initially adsorbate-free TiN(100) slab with Cl added at an areal density of 8.4 nm⁻², recoil ejection of TiCl from the surface, single 10.87 eV recoil event, entire TiCl fragment knocked perpendicularly away from the surface, initially held by 5 Ti–N bonds with its Ti atom 2.21 Å lower than the highest atom, lateral cell area 0.71 nm², 0 K by r²SCAN molecular dynamics -> TiCl displacement along the outward normal at t = 10.25 fs 0.510 Å, TiCl displacement along the outward normal at t = 21.51 fs 1.03 Å, TiCl displacement along the outward normal at t = 33.32 fs 1.54 Å, TiCl displacement along the outward normal at t = 46.19 fs 2.04 Å, TiCl displacement along the outward normal at t = 60.48 fs 2.56 Å, TiCl displacement along the outward normal at t = 74.55 fs 3.07 Å